DFT results

With r2SCAN meta-GGA, we obtain for a Zn atom (neighbours O at 1.92, 2.09 and 2.27 Å; nearest metal Zn at 2.65 Å; 3.43 Å from the defect) with the most spin in its sphere at an O vacancy holding one H (charge 0; as H on metal; the missing O was bonded to 2 Ga and 1 Zn; nearest metals Ga at 1.9 Å, Ga at 2.0 Å, Zn at 3.4 Å, Ga at 3.7 Å and Ga at 3.7 Å) in amorphous Ga-Zn-O with Ga:Zn = 1:1 (remark: not checked against measurements; a learned potential made the glass; the isotropic part lacks core polarization; this form is never the stable one in HSE06) an isotropic ⁶⁷Zn hyperfine coupling of 721 MHz, a principal ⁶⁷Zn hyperfine value (smallest in size) of 710 MHz, a principal ⁶⁷Zn hyperfine value (middle in size) of 711 MHz and a principal ⁶⁷Zn hyperfine value (largest in size) of 743 MHz.